First-principles data

Within r²SCAN, Pd₂BaAsP (I4/mmm, tetragonal) is found to have a dip position in the reflection spectrum of 460 nm and a reflectance at the dip minimum of 33 %.

AlCoSc₄ (F-43m, cubic) was studied in r²SCAN, where its number of electrons in occupied 3d states per Sc atom equals 1.9, its normalized first moment of the occupied Sc 3d projected density of states about EF equals -1.27 eV, its number of electrons in occupied 3d states per Co atom equals 8.0, its normalized first moment of the occupied Co 3d projected density of states about EF equals -1.63 eV, its number of electrons in occupied 3p states per Al atom equals 2.7 and its normalized first moment of the occupied Al 3p projected density of states about EF equals -2.33 eV.

IrAuF₆ (P-1, triclinic) was studied in r²SCAN shifted to the HSE06 gap, where its n∞ equals 2.38, its optical dielectric constant equals 5.67, its refractive index at a wavelength of 589 nm equals 2.51, its birefringence in the long-wavelength limit equals 0.802, its birefringence (λ = 589 nm) equals 2.982 and its threshold energy for direct absorption of 1 per micrometer equals 1.64 eV.

SnLiF₅ (C2/c, monoclinic) was studied in r²SCAN with spin–orbit coupling, where its spin splitting of the valence band equals 0.00 meV, its coefficient α of the SOC-induced valence-band spin splitting equals 0.00 eV Å, its conduction-band spin splitting equals 0.00 meV and its spin-splitting strength α in the conduction band equals 0.00 eV Å.